Simulation summary

We ran r2SCAN meta-GGA on a complex of substitutional Zr on the Al site and substitutional Sc on the Al site (Zr_Al–Sc_Al) in wurtzite aluminum nitride and found that its donor level (0/+1) above E_v is 3.76 eV and its acceptor level (-1/0) above E_v is 4.21 eV.

When a complex of substitutional Ta on the Hf site and substitutional Ga on the Hf site (Ta_Hf–Ga_Hf) in ordered Hf0.5Zr0.5O2 [Pc, no. 7] (ordered mixed crystal) is calculated with HSE06 hybrid DFT (remark: some electrons of Ga_Hf–Ta_Hf(-4) may be the host's own; the host may rearrange around Ga_Hf–Ta_Hf(-4)), the transition level (-4/-2) above E_v is 5.27 eV and the transition level (-4/-2) below E_c is 0.31 eV.

We ran r2SCAN+rVV10 on the (40-1) surface of Ge2SeS3 [Cm] (ending in S over Se, from the bulk band edges) and found that its ionisation energy is 6.3 eV.

We ran r2SCAN meta-GGA on the (12-1) surface of Nb3O24Y11 [P1, no. 1] (top layer O, then O, O and 5 O, from the bulk band edges) and found that its ionisation energy is 6.4 eV.

We ran r2SCAN meta-GGA on a neutral Sr vacancy in BaSr2MgSi2O8 [P-3m1] (Sr-rich) and found that its formation energy before relaxation is 10.63 eV and its change in total magnetization is 1.9 μ_B.

We ran r2SCAN meta-GGA on the (001) surface of Mn3O2Sb2Sr2 [I4/mmm, no. 139] (top layer Sr, then MnO2) and found that its workfunction is 2.7 eV.

When Bi vacancy in SrBi6O4(PO4)4 [P-1] (site 2i at 0.33 0.13 0.51, in the growth that favours it most) is calculated with r2SCAN with HSE06 band edges (remark: further charges may be stable), the defect formation energy at the valence band maximum (q = +2) is 2.63 eV, the defect formation energy at the valence band maximum (q = +1) is 3.20 eV, the defect formation energy at the valence band maximum (q = 0) is 5.14 eV, the defect formation energy at the valence band maximum (q = -1) is 6.93 eV and the defect formation energy at the valence band maximum (q = -3) is 8.81 eV.

We ran r2SCAN+U on the (100) surface of BaLa2NiO5 [Immm, no. 71] (top layer BaLa2NiO5, then BaLa2NiO5) and found that its outward relaxation of surface Ba atoms relative to the slab center is -0.50 angstrom, its outward relaxation of surface Ni atoms relative to the slab center is -0.09 angstrom and its outward relaxation of surface La atoms relative to the slab center is -0.01 angstrom.

When H in an interstitial position (H_i) in CaFe2O4-type strontium scandate (growth conditions most conducive to defect formation) is calculated with r2SCAN with HSE06 band edges, the energy of defect formation with the Fermi level at the gap centre is 0.91 eV.

When substitutional N on the S site (N_S) in tetragonal silicon disulfide (growth conditions most conducive to defect formation) is calculated with r2SCAN with HSE06 band edges, the defect formation energy at the valence band maximum (q = +1) is 2.70 eV, the defect formation energy at the valence band maximum (q = 0) is 2.57 eV and the defect formation energy at the valence band maximum (q = -1) is 3.63 eV.

When a complex of O in an interstitial position and substitutional Ti on the Si site (O_i–Ti_Si) in 4H-silicon carbide [P6_3mc, no. 186] is calculated with r2SCAN meta-GGA, the pair binding energy (positive = bound) for (Ti_Si-O_i)• formed from Ti_Si× + O_i• is 0.89 eV, the pair binding energy (positive = bound) for (Ti_Si-O_i)× formed from Ti_Si× + O_i× is 1.14 eV and the pair binding energy (positive = bound) for (Ti_Si-O_i)′′ formed from Ti_Si× + O_i′′ is 1.01 eV.

When the (101) surface of AsBeLi [P4/nmm, no. 129] (top layer Li, then Be, from the bulk band edges) is calculated with r2SCAN meta-GGA, the electron affinity (EA) is 2.0 eV.